## orthorhombic SnAg$_2$SeTe$_2$ (Cmc2$_1$)
HISS results
electron effective mass m*: 0.11 mₑ

## tetragonal Sn$_2$PtBaSi (I4mm)
r²SCAN results
E$_{form}$: -0.68 eV per atom

## Ta6O (C2/m), at 20 GPa
MACE-MPA-0 (machine-learned potential) results
lowest zone-center optical phonon frequency (negative if imaginary): 94.31 cm-1

## tetragonal Ga$_2$MgGeN$_4$ (I$\bar{4}$2m)
WC results
calculated E$_g$: 2.00 eV